DFT results

Task: estimate the r2SCAN ΔSCF on r2SCAN+rVV10 geometries result for a Ge atom (bonded to 4 Cl, and to O of the surface) of intact adsorbed GeCl4 on p(2×2)-O/Ir(111) (0.25 ML, fcc hollow) (coverage = 0.98/nm2) (remark: not checked against measurements; a 3p hole stands in for the 3d one; at best metastable, as a reacted form is lower).
Answer: XPS chemical shift of Ge 3d5/2 vs. Ge bonded to 4 Cl in GeCl$_4$(g) (adsorbate-free surface work function added) -2.94 eV, germanium 3d5/2 chemical shift (initial-state part, relative to germanium bonded to 4 Cl in GeCl$_4$ vapour, after adding the work function of the surface without adsorbates) -0.15 eV and final-state (FS) term of the Ge 3d5/2 CLS (ref. Ge bound to 4 Cl in GeCl$_4$ gas, adsorbate-free surface WF added) -2.79 eV